| Compound | Symmetry | System | Method | Remark | Result |
|---|---|---|---|---|---|
| Mg4Zn4SeTe7 | Pmm2 | - | optPBE-vdW | - | orientationally averaged effective hole mass (harmonic average) 0.312 m_e; ΔH_mix relative to Mg8SeTe7 (Pmm2) and Zn8SeTe7 (Pmm2) 14.58 meV atom⁻¹ |
| La3Cu4P4 | Immm, #71 | neutral phosphorus vacancy defect (5-fold site), 33-atom cell, from the pure elements | r2SCAN meta-GGA | - | E_form 3.24 eV |
| IrAsTe | P2_13, #198 | (001) slab, 12.3 Å film | HISS | - | calculated direct band gap 1.120 eV |
| TaGeSb | - | film, in (100) orientation,, about 7 Å thick (on the ordered crystal's own axes), with V for the outermost Ta | DFT (PBEsol) | - | density of states within about 0.2 eV of the Fermi energy 0.576 states/eV per atom; spin polarisation near the Fermi level -4.13 %; maximum local spin moment 1.473 μB |
| Ti2Nb2C3N | R-3m, #166 | (11-20) slab, 6.2 Å film | SevenNet-0 (machine-learned potential) | - | γ_surf 2.68 J m-2 |
| RhPd | - | film, in (0001) orientation,, about 9 Å thick ({0001} on the underlying hexagonal axes) | rVV10 | - | WF 5.38 eV |
| In3AsS3 | Cm | (010) surface, 6.1 Å film | HSE06 hybrid DFT | - | calculated direct band gap 2.101 eV |
| MgRuAs | P-62m, #189 | (10-10) slab, 5.8 Å film | r2SCAN+SOC | - | γ_surf 1.51 J m-2 |
| Ca3InO | Pm-3m, #221 | - | HSE06 hybrid DFT | - | density of states within about 0.4 eV of the Fermi energy 0.444 states/eV per atom |
| WMo2VTe8 | P-6m2, #187 | neutral interstitial hydrogen atom, 36-atom cell | rVV10 | doubtful: the moment doesn't fit the electron count, so bands are partly filled on this k-mesh | total magnetic moment per cell 1.707 μB; maximum local spin moment 0.473 μB |
| Nb6WPd | I4/mmm, #139 | - | HSE06 hybrid DFT | - | calculated E_gap 0.00 eV |
| Hf12Ga3SiC8 | C2/m, #12 | middle pair | r2SCAN meta-GGA | - | density of states within about 0.4 eV of the Fermi energy 0.207 states/eV per atom; energy change ΔE on forming the pair from isolated defects -0.220 eV |
| TaNbCrRu | P4mm, #99 | (110) slab, 6.6 Å film | HSE06 hybrid DFT | - | density of states within about 0.2 eV of the Fermi energy 0.381 states/eV per atom; spin polarisation near the Fermi level -12.71 %; maximum local spin moment 3.304 μB |
| K2CuBrCl6 | I4/mmm, #139 | - | r2SCAN meta-GGA | doubtful | orientationally averaged effective hole mass (harmonic average) 0.483 m_e |
| Pb4SSe3 | Pmm2 | In substituting for Pb (site 3 of 3), 6.25% In | r2SCAN+rVV10 | - | unit-cell edge length a 4.295 Å; b 8.591 Å; c-axis length 6.074 Å; average distance from the dopant site to its 6 nearest neighbors 2.965 Å; ΔV_atom/V_atom -1.062 % |
| Ni2Pt2Al3Si5 | Fmm2, #42 | - | r2SCAN meta-GGA | - | ΔH_mix relative to NiPtAl4 (P4/mmm) and NiPtSi4 (P4/mmm) -121.5 meV atom⁻¹ |